Computed values

r2SCAN gives B2CrRu5Sc2 [P4/mbm, #127] a 11 component of the elastic stiffness tensor in Voigt notation of 382 GPa, a 12 component of the elastic stiffness tensor in Voigt notation of 200 GPa, a 13 component of the elastic stiffness tensor in Voigt notation of 153 GPa, a 33 component of the elastic stiffness tensor in Voigt notation of 437 GPa, a 44 component of the elastic stiffness tensor in Voigt notation of 112 GPa and a 66 component of the elastic stiffness tensor in Voigt notation of 121 GPa.
r²SCAN+U predicts that Cr5(PO4)4 [P-1] has a 11 component of the elastic stiffness tensor in Voigt notation of 140 GPa, a 12 component of the elastic stiffness tensor in Voigt notation of 70.6 GPa, a 13 component of the elastic stiffness tensor in Voigt notation of 61.0 GPa, a 22 component of the elastic stiffness tensor in Voigt notation of 189 GPa, a 23 component of the elastic stiffness tensor in Voigt notation of 51.8 GPa and a 33 component of the elastic stiffness tensor in Voigt notation of 170 GPa.
r2SCAN predicts that V2CoPt3 [Cmmm] has a 11 component of the elastic stiffness tensor in Voigt notation of 313 GPa, a 12 component of the elastic stiffness tensor in Voigt notation of 189 GPa, a 13 component of the elastic stiffness tensor in Voigt notation of 147 GPa, a 22 component of the elastic stiffness tensor in Voigt notation of 293 GPa, a 23 component of the elastic stiffness tensor in Voigt notation of 149 GPa and a 33 component of the elastic stiffness tensor in Voigt notation of 361 GPa.
r²SCAN+U gives CoO6V2 [C2/c, #15] a 11 component of the elastic stiffness tensor in Voigt notation of 112 GPa, a 12 component of the elastic stiffness tensor in Voigt notation of 51.4 GPa, a 13 component of the elastic stiffness tensor in Voigt notation of 49.0 GPa, a 22 component of the elastic stiffness tensor in Voigt notation of 91.1 GPa, a 23 component of the elastic stiffness tensor in Voigt notation of 41.7 GPa and a 33 component of the elastic stiffness tensor in Voigt notation of 119 GPa.
r2SCAN gives BaGaO5Ta [C2/c, #15] (remark: elastically unstable) a 11 component of the elastic stiffness tensor in Voigt notation of 189 GPa, a 12 component of the elastic stiffness tensor in Voigt notation of 74.1 GPa, a 13 component of the elastic stiffness tensor in Voigt notation of 88.4 GPa, a 22 component of the elastic stiffness tensor in Voigt notation of 256 GPa, a 23 component of the elastic stiffness tensor in Voigt notation of 93.6 GPa and a 33 component of the elastic stiffness tensor in Voigt notation of 242 GPa.
r2SCAN gives MgO3Si [Pbcn, #60] a 11 component of the elastic stiffness tensor in Voigt notation of 242 GPa, a 12 component of the elastic stiffness tensor in Voigt notation of 79.7 GPa, a 13 component of the elastic stiffness tensor in Voigt notation of 59.7 GPa, a 22 component of the elastic stiffness tensor in Voigt notation of 162 GPa, a 23 component of the elastic stiffness tensor in Voigt notation of 68.9 GPa and a 33 component of the elastic stiffness tensor in Voigt notation of 241 GPa.
r²SCAN+rVV10 gives Bi2CLa2Sc2 [I4/mmm, #139] a 11 component of the elastic stiffness tensor in Voigt notation of 142 GPa, a 12 component of the elastic stiffness tensor in Voigt notation of 49.6 GPa, a 13 component of the elastic stiffness tensor in Voigt notation of 34.0 GPa, a 33 component of the elastic stiffness tensor in Voigt notation of 130 GPa, a 44 component of the elastic stiffness tensor in Voigt notation of 23.5 GPa and a 66 component of the elastic stiffness tensor in Voigt notation of 86.2 GPa.
r2SCAN predicts that GaGeLaZn2 [Imm2, #44] has a 44 component of the elastic stiffness tensor in Voigt notation of 47.7 GPa, a 55 component of the elastic stiffness tensor in Voigt notation of 42.4 GPa and a 66 component of the elastic stiffness tensor in Voigt notation of 45.5 GPa.
r2SCAN predicts that FeLi3N2 [Ibam, #72] has a 44 component of the elastic stiffness tensor in Voigt notation of 53.1 GPa, a 55 component of the elastic stiffness tensor in Voigt notation of 54.2 GPa and a 66 component of the elastic stiffness tensor in Voigt notation of 53.4 GPa.
r2SCAN gives Cu2La3Pd4 [C2/m, #12] a 46 component of the elastic stiffness tensor in Voigt notation of 6.9 GPa.
r2SCAN gives Al9Ti2Y3 [Immm, #71] a 44 component of the elastic stiffness tensor in Voigt notation of 59.0 GPa, a 55 component of the elastic stiffness tensor in Voigt notation of 71.7 GPa and a 66 component of the elastic stiffness tensor in Voigt notation of 83.5 GPa.
r²SCAN+rVV10 predicts that Cs3GeTe3 [C2/c] has a 46 component of the elastic stiffness tensor in Voigt notation of 0.7 GPa.
r2SCAN predicts that CuFePd3 [Cmcm, #63] has a 11 component of the elastic stiffness tensor in Voigt notation of 240 GPa, a 12 component of the elastic stiffness tensor in Voigt notation of 163 GPa, a 13 component of the elastic stiffness tensor in Voigt notation of 130 GPa, a 22 component of the elastic stiffness tensor in Voigt notation of 215 GPa, a 23 component of the elastic stiffness tensor in Voigt notation of 164 GPa and a 33 component of the elastic stiffness tensor in Voigt notation of 238 GPa.
r2SCAN predicts that CN3O2Y6 [C2/m, #12] has a 44 component of the elastic stiffness tensor in Voigt notation of 118 GPa, a 55 component of the elastic stiffness tensor in Voigt notation of 119 GPa, a 66 component of the elastic stiffness tensor in Voigt notation of 115 GPa, a 15 component of the elastic stiffness tensor in Voigt notation of -3.4 GPa, a 25 component of the elastic stiffness tensor in Voigt notation of 4.5 GPa and a 35 component of the elastic stiffness tensor in Voigt notation of 1.2 GPa.
r2SCAN gives Y6SbP2S3 [C2/m] a 46 component of the elastic stiffness tensor in Voigt notation of -10.8 GPa.
r2SCAN gives Ge4Pt3 [C2/m, #12] a 44 component of the elastic stiffness tensor in Voigt notation of 69.4 GPa, a 55 component of the elastic stiffness tensor in Voigt notation of 57.3 GPa, a 66 component of the elastic stiffness tensor in Voigt notation of 37.5 GPa, a 15 component of the elastic stiffness tensor in Voigt notation of -1.2 GPa, a 25 component of the elastic stiffness tensor in Voigt notation of -17.1 GPa and a 35 component of the elastic stiffness tensor in Voigt notation of 7.5 GPa.
r²SCAN+rVV10 predicts that Cs3PaPu2S6 [C2/m, #12] has a 44 component of the elastic stiffness tensor in Voigt notation of 24.9 GPa, a 55 component of the elastic stiffness tensor in Voigt notation of 25.4 GPa, a 66 component of the elastic stiffness tensor in Voigt notation of 25.8 GPa, a 15 component of the elastic stiffness tensor in Voigt notation of -13.2 GPa, a 25 component of the elastic stiffness tensor in Voigt notation of 12.8 GPa and a 35 component of the elastic stiffness tensor in Voigt notation of 0.1 GPa.
r²SCAN+U+rVV10 gives CoH10O16P4 [P-1, #2] a 45 component of the elastic stiffness tensor in Voigt notation of -0.5 GPa, a 46 component of the elastic stiffness tensor in Voigt notation of -1.3 GPa and a 56 component of the elastic stiffness tensor in Voigt notation of 1.2 GPa.
r2SCAN predicts that GaPd6Sc [Cmmm, #65] has a 44 component of the elastic stiffness tensor in Voigt notation of 71.9 GPa, a 55 component of the elastic stiffness tensor in Voigt notation of 95.2 GPa and a 66 component of the elastic stiffness tensor in Voigt notation of 77.9 GPa.
r2SCAN predicts that Ca4RhZn [C2/c, #15] has a 46 component of the elastic stiffness tensor in Voigt notation of 0.5 GPa.
r²SCAN+U predicts that Sr2Co3O8 [P-1] has a 45 component of the elastic stiffness tensor in Voigt notation of -0.7 GPa, a 46 component of the elastic stiffness tensor in Voigt notation of 18.3 GPa and a 56 component of the elastic stiffness tensor in Voigt notation of 5.3 GPa.
r2SCAN predicts that ScZr3Sn [P-1] has a 11 component of the elastic stiffness tensor in Voigt notation of 141 GPa, a 12 component of the elastic stiffness tensor in Voigt notation of 62.5 GPa, a 13 component of the elastic stiffness tensor in Voigt notation of 67.5 GPa, a 22 component of the elastic stiffness tensor in Voigt notation of 169 GPa, a 23 component of the elastic stiffness tensor in Voigt notation of 54.6 GPa and a 33 component of the elastic stiffness tensor in Voigt notation of 153 GPa.
r²SCAN+U predicts that Ca2CoF8Sr [P2/m, #10] has a 44 component of the elastic stiffness tensor in Voigt notation of 27.9 GPa, a 55 component of the elastic stiffness tensor in Voigt notation of 14.5 GPa, a 66 component of the elastic stiffness tensor in Voigt notation of 54.8 GPa, a 15 component of the elastic stiffness tensor in Voigt notation of 14.5 GPa, a 25 component of the elastic stiffness tensor in Voigt notation of 6.3 GPa and a 35 component of the elastic stiffness tensor in Voigt notation of -1.5 GPa.
r2SCAN predicts that AgMgO6Se2 [C2/m, #12] has a 44 component of the elastic stiffness tensor in Voigt notation of 34.4 GPa, a 55 component of the elastic stiffness tensor in Voigt notation of 15.4 GPa, a 66 component of the elastic stiffness tensor in Voigt notation of 19.3 GPa, a 15 component of the elastic stiffness tensor in Voigt notation of -1.4 GPa, a 25 component of the elastic stiffness tensor in Voigt notation of 6.6 GPa and a 35 component of the elastic stiffness tensor in Voigt notation of 6.7 GPa.